Computed values

r2SCAN on HSE06 geometries predicts that an Oᵢ-Si(Ga) pair in beta-Ga₂O₃ (space group C2/m) (q = 0, S = 1/2, 4-fold coordinated Ga site with a mean O–Ga distance of 1.84 Å, approximate C1 symmetry) (remark: this charge is never the stable one) has a total gallium spin population of -0.01 electrons, a total oxygen spin population of 1.03 electrons and a total silicon spin population of -0.01 electrons.
HSE gives a Hᵢ-Li(Zn) pair in InGaZnO₄ (space group P2/m) (row-wise ordering of Ga and Zn, pseudo-C1 defect with charge q = +1 and electron spin S = 1/2) a total gallium spin population of -0.02 electrons, a total hydrogen spin population of 0.00 electrons, a total indium spin population of 0.00 electrons, a total lithium spin population of -0.01 electrons, a total oxygen spin population of 1.02 electrons and a total zinc spin population of 0.01 electrons.
HSE predicts that a Hᵢ-P(N) pair in wurtzite GaN (space group P6₃mc) (spin-1/2 center with charge 0, near-Cs symmetry) (remark: this charge is never the stable one) has a total gallium spin population of 0.26 electrons, a total hydrogen spin population of 0.36 electrons, a total nitrogen spin population of 0.22 electrons and a total phosphorus spin population of 0.16 electrons.
HSE predicts that a V(P)-V(Ga) pair in zinc-blende GaP (charge state +2, S = 1, approximately Cs symmetry) has a total gallium spin population of 0.19 electrons and a total phosphorus spin population of 1.81 electrons.